Calculated properties

According to DFT-HSE06, Y on Al's site next to interstitial O in alpha-Al2O3 (R-3c) (charge -1, spin 1/2, about C1 symmetry, nucleus: Al with 6 O at 1.84 to 2.02 Å, 1.84 Å from the atom with the most spin) (remark: this charge is never the stable one; the isotropic part lacks core polarization) has a principal ²⁷Al hyperfine value (smallest in size) of -15.5 MHz, a principal ²⁷Al hyperfine value (middle in size) of -18.5 MHz and a principal ²⁷Al hyperfine value (largest in size) of -18.7 MHz.

According to DFT-HSE06, the Al_Ga–Ca_Ga complex in hexagonal GaN (charge 0, spin 1/2, about C1 symmetry, nucleus: Al with 4 N at 1.84 to 1.91 Å, part of the defect, 5.34 Å from the atom with the most spin) (remark: the isotropic part lacks core polarization) has a principal ²⁷Al hyperfine value (smallest in size) of -0.03 MHz, a principal ²⁷Al hyperfine value (middle in size) of -0.45 MHz and a principal ²⁷Al hyperfine value (largest in size) of -0.46 MHz.